MnGeO3 (manganese metagermanate) in R3c, at 2.5 GPa / DFT (r2SCAN) (remark: not the ground state) / maximum local spin moment: 4.528 μB; vs experimental value: MnGeO3 (orthopyroxene (enstatite type), Pbca) at ambient pressure: ordered moment = 4.04 μB (for Mn, 4.2 K, second Mn sublattice, neutron diffraction)